Simulation summary

* Langmuir–Hinshelwood step cyclo[CCHCH2CHCHCHCHCH](a) + O(a) → cyclo[CCCH2CHCHCHCHCH](a) + OH(a) over Cu(111): harmonic transition-state theory on r²SCAN+rVV10//rev-vdW-DF2 (remark: the same calculation in rev-vdW-DF2 missed its lab check on barriers) log₁₀(k1/s⁻¹), forward step, per site with θ = 1 for each adsorbed reactant, T = 200 °C 5.6, log₁₀(k1/s⁻¹), forward step, per site with θ = 1 for each adsorbed reactant, T = 300 °C 7.0, log₁₀(k1/s⁻¹), forward step, per site with θ = 1 for each adsorbed reactant, T = 400 °C 7.9, log10 of the reverse rate coefficient in s⁻¹ per surface site at 300 °C, for unit coverages of the reacting species 3.4
* hfac* + N2H4* → Hhfac* + NH2NH* on Ir(211), Hhfac: hexafluoroacetylacetone (enol), hfac: hexafluoroacetylacetonate: harmonic transition-state theory on r²SCAN+rVV10//rev-vdW-DF2 (remark: the same calculation in rev-vdW-DF2 missed its lab check on barriers) log₁₀(k1/s⁻¹), forward step, per site with θ = 1 for each adsorbed reactant, T = 200 °C 7.1, log₁₀(k1/s⁻¹), forward step, per site with θ = 1 for each adsorbed reactant, T = 300 °C 8.1, log₁₀(k1/s⁻¹), forward step, per site with θ = 1 for each adsorbed reactant, T = 400 °C 8.7, log10 of the reverse rate coefficient in s⁻¹ per surface site at 300 °C, for unit coverages of the reacting species 7.1
* the reaction RuOF* → RuF* + O* on Ru(0001): harmonic transition-state theory on rev-vdW-DF2 (remark: this method missed its lab check on barriers) log10 k_fwd (s⁻¹) at 200 °C 10.3, log10 k_fwd (s⁻¹) at 300 °C 10.7, log10 k_fwd (s⁻¹) at 400 °C 11.0, log10 of the reverse rate coefficient in s⁻¹ per surface site at 300 °C, for unit coverages of the reacting species 3.9
* CHNH(a) → CNH(a) + H(a) on IrAl(110)-Al/Ir: harmonic transition-state theory on RPBE//rev-vdW-DF2 log10 k_fwd (s⁻¹) at 200 °C 3.3, log10 k_fwd (s⁻¹) at 300 °C 5.1, log10 k_fwd (s⁻¹) at 400 °C 6.4, log10 of the reverse rate coefficient in s⁻¹ per surface site at 300 °C, for unit coverages of the reacting species -2.5
* C54-TiSi2(111), Si-terminated: cyclo[CH(SiH)CHCHCHCH]* → cyclo[CH(Si)CHCHCHCH]* + H*: harmonic transition-state theory on r²SCAN+rVV10//rev-vdW-DF2 (remark: the same calculation in rev-vdW-DF2 missed its lab check on barriers) log10 k_fwd (s⁻¹) at 200 °C 8.5, log10 k_fwd (s⁻¹) at 300 °C 9.3, log10 k_fwd (s⁻¹) at 400 °C 9.8, log10 of the reverse rate coefficient in s⁻¹ per surface site at 300 °C, for unit coverages of the reacting species 11.4
* transfer of one hydrogen atom from NH3* to the surface, leaving NH2*, on Mo(110) initially covered with 2.3 Cp rings/nm², cell cross-section 1.75 nm^2: harmonic transition-state theory on optB88-vdW//rev-vdW-DF2 (remark: the same calculation in rev-vdW-DF2 missed its lab check on clean surfaces' barriers) log10 k_fwd (s⁻¹) at 200 °C 6.7, log10 k_fwd (s⁻¹) at 300 °C 7.7, log10 k_fwd (s⁻¹) at 400 °C 8.5, log10 of the reverse rate coefficient in s⁻¹ per surface site at 300 °C, for unit coverages of the reacting species -0.6
* bond cleavage in Ta(CH3)3Cl2* yielding Ta(CH2)(CH3)2Cl2* + H* on ε-TaN(10-11) terminated by N atoms: harmonic transition-state theory on r²SCAN+rVV10//rev-vdW-DF2 (remark: the same calculation in rev-vdW-DF2 missed its lab check on barriers; it probably has a faster way to split) log10 k_fwd (s⁻¹) at 200 °C 9.8, log10 k_fwd (s⁻¹) at 300 °C 10.4, log10 k_fwd (s⁻¹) at 400 °C 10.8, log10 of the reverse rate coefficient in s⁻¹ per surface site at 300 °C, for unit coverages of the reacting species -3.0, log10 of the reaction probability per incident gas molecule at 300 °C 0.0
* HN(CH3)2(a) → CH3NHCH2(a) + H(a) on CoAl(110)-Al/Co: harmonic transition-state theory on RPBE//rev-vdW-DF2 log10 k_fwd (s⁻¹) at 200 °C 5.4, log10 k_fwd (s⁻¹) at 300 °C 6.7, log10 k_fwd (s⁻¹) at 400 °C 7.6, log10 of the reverse rate coefficient in s⁻¹ per surface site at 300 °C, for unit coverages of the reacting species 4.2, log10 of the reaction probability per incident gas molecule at 300 °C -9.0
* reaction cyclo[C(CH2CH3)CH2CH2CHCH]* → EtCpH* + H* on Al/Ni-terminated NiAl(110), EtCpH: 1-ethylcyclopentadiene: harmonic transition-state theory on r²SCAN+rVV10//rev-vdW-DF2 (remark: the same calculation in rev-vdW-DF2 missed its lab check on barriers) log10 k_fwd (s⁻¹) at 200 °C 8.5, log10 k_fwd (s⁻¹) at 300 °C 9.5, log10 k_fwd (s⁻¹) at 400 °C 10.1, log10 of the reverse rate coefficient in s⁻¹ per surface site at 300 °C, for unit coverages of the reacting species 6.5
* reaction Mo((CH3)3CN)2(N(CH3)2)* → Mo((CH3)3CN)(N(CH3)2)* + (CH3)3CN* on Si-terminated Mo3Si(110): harmonic transition-state theory on RPBE//rev-vdW-DF2 log10 k_fwd (s⁻¹) at 200 °C 1.8, log10 k_fwd (s⁻¹) at 300 °C 3.6, log10 k_fwd (s⁻¹) at 400 °C 4.9, log10 of the reverse rate coefficient in s⁻¹ per surface site at 300 °C, for unit coverages of the reacting species -1.1
* decomposition of adsorbed CH3NC(CH3)NC to adsorbed CH3CNCH3 and adsorbed CN on Al/Rh-terminated RhAl(110): harmonic transition-state theory on optB88-vdW//rev-vdW-DF2 (remark: the same calculation in rev-vdW-DF2 missed its lab check on barriers) log10 k_fwd (s⁻¹) at 200 °C 3.9, log10 k_fwd (s⁻¹) at 300 °C 5.3, log10 k_fwd (s⁻¹) at 400 °C 6.3
* elementary step Pt(CH3)2(CO)2* → Pt(CH3)(CO)2* + CH3* on Si-terminated PtSi(011) (b < a < c setting): harmonic transition-state theory on rev-vdW-DF2 (remark: this method missed its lab check on barriers; it probably has a faster way to split) log10 k_fwd (s⁻¹) at 200 °C 9.1, log10 k_fwd (s⁻¹) at 300 °C 9.6, log10 k_fwd (s⁻¹) at 400 °C 10.0, log10 of the reverse rate coefficient in s⁻¹ per surface site at 300 °C, for unit coverages of the reacting species -3.3, log10 of the reaction probability per incident gas molecule at 300 °C 0.0